{"compound": "amorphous InGaZnO4", "system": "O atom (bonded to 2 In and 2 Zn; 3.80 Å from the defect) at interstitial H (charge +1; as a hydroxyl; nearest metals Ga at 2.6 Å, In at 2.6 Å, Zn at 2.6 Å, Zn at 2.9 Å and Ga at 3.2 Å)", "method": "r²SCAN", "remark": "such values missed their lab check; a learned potential made the glass; includes a lasting rearrangement of the glass", "quadrupole coupling C_Q of ¹⁷O [MHz]": -2.99, "field-gradient asymmetry η": 0.33}